Simulation summary

We ran transition-state theory on r²SCAN+rVV10 (no better than guessing on published processes) on the initial uptake of dicarbonyl(cyclopentadienyl)(ethyl)ruthenium with no inhibitor on Cu2O(100) with 5.6 bridging OH per nm² (a model of copper's native oxide) versus amorphous SiO2 with 4.1 OH per nm² (precursor at 10 Pa) (remark: this method missed its lab check on sticking probabilities; first steps on ideal surfaces, not a film's selectivity; one patch of a glass that a learned potential made; the slab has a lower form; this approach missed its lab check on selectivity; uptake on SiO2 is rough; uptake on oxidised Cu may be too high) and found that its log10(rate on oxidised Cu / rate on SiO2) at 150 °C is -4.6, its log10(rate on oxidised Cu / rate on SiO2) at 250 °C is -3.9 and its log10(rate on oxidised Cu / rate on SiO2) at 350 °C is -3.3.